First-principles data

r²SCAN+rVV10 predicts that a free-standing (101) slab of tetragonal (P42/nmc) ZrO2 with 6 cation layers (indexed on a 3.6 × 3.6 × 5.2 Å cell, with 2 H2O taken up on each face, doped with 1 Ge for Zr per 45 Å² cell, dopants in the middle layers) (remark: not checked against measurements) has a dopant solution energy (source: rutile GeO2, sink: monoclinic ZrO2) of 0.411 eV per Ge.